Calculated properties

conversion of adsorbed CH₂CHCH and adsorbed oxygen into adsorbed CHCHCH and adsorbed OH on Mo(110); r2SCAN+rVV10//rev-vdW-DF2 (remark: not checked against measurements); reaction energy at infinite separation of the adsorbed species: 0.66 eV
surface dissociation step CH₃NH* + * → CH₃N* + H* on N/Ti-terminated TiN(100); RPBE//rev-vdW-DF2 (remark: not checked against measurements); reaction energy at infinite separation of the adsorbed species: 0.81 eV